gaseous Zr(OH), name: hydroxozirconium by binary-encounter-Bethe (BEB) theory on Hartree-Fock orbitals with an ωB97M-V threshold (remark: not checked against measurements; Hartree-Fock's electronic state may differ from DFT's) => maximum total EI cross section 7.91 Å², electron kinetic energy at the ionisation cross-section peak (E_peak) 54 eV
gaseous ReOBr, name: bromooxorhenium by binary-encounter-Bethe (BEB) theory on Hartree-Fock orbitals with an ωB97M-V threshold (remark: not checked against measurements; Hartree-Fock's electronic state may differ from DFT's) => maximum total EI cross section 9.71 Å², electron kinetic energy at the ionisation cross-section peak (E_peak) 74 eV
gaseous OsBr, name: osmium monobromide by binary-encounter-Bethe (BEB) theory on Hartree-Fock orbitals with an ωB97M-V threshold (remark: not checked against measurements; its ionization threshold is unsure; Hartree-Fock's electronic state may differ from DFT's) => maximum total EI cross section 10.1 Å², electron kinetic energy at the ionisation cross-section peak (E_peak) 62 eV
gaseous ZnF, name: zinc monofluoride by binary-encounter-Bethe (BEB) theory on Hartree-Fock orbitals with an ωB97M-V threshold (remark: not checked against measurements) => maximum total EI cross section 3.91 Å², electron kinetic energy at the ionisation cross-section peak (E_peak) 103 eV
gaseous MoF(NH2), name: amidofluoromolybdenum by binary-encounter-Bethe (BEB) theory on Hartree-Fock orbitals with an ωB97M-V threshold (remark: not checked against measurements; Hartree-Fock's electronic state may differ from DFT's) => maximum total EI cross section 8.34 Å², electron kinetic energy at the ionisation cross-section peak (E_peak) 84 eV
gaseous ZrCpCl2, name: dichloro(cyclopentadienyl)zirconium by binary-encounter-Bethe (BEB) theory on Hartree-Fock orbitals with an ωB97M-V threshold (remark: not checked against measurements; Hartree-Fock's electronic state may differ from DFT's) => maximum total EI cross section 20.7 Å², electron kinetic energy at the ionisation cross-section peak (E_peak) 72 eV
gaseous SiClI, name: chloroiodosilylene by binary-encounter-Bethe (BEB) theory on Hartree-Fock orbitals with an ωB97M-V threshold (remark: not checked against measurements) => maximum total EI cross section 11.7 Å², electron kinetic energy at the ionisation cross-section peak (E_peak) 58 eV
gaseous AlH3(NEtMe2), name: (ethyldimethylamine)trihydridoaluminium (DMEAA) by binary-encounter-Bethe (BEB) theory on Hartree-Fock orbitals with an ωB97M-V threshold (remark: not checked against measurements) => maximum total EI cross section 16.9 Å², electron kinetic energy at the ionisation cross-section peak (E_peak) 70 eV